DFT results

compound & functional & remark & shortest adatom–Mo bond length at the saddle point of the hop with the lowest activation energy [Å] & Δz from the clean surface's topmost atom, at the saddle point of the hop with the lowest activation energy [Å] & atoms-in-molecules (AIM) charge at the saddle point of the minimum-barrier hop [e] & absolute Hirshfeld spin moment of the adatom at the saddle point of the easiest hop [μ_B] \\
\hline
isolated W adatom on Mo(110) with 25% Zn in the top layer & r²SCAN+rVV10 & the added element's arrangement is assumed & 2.25 & 1.62 & -0.12 & 0.68 \\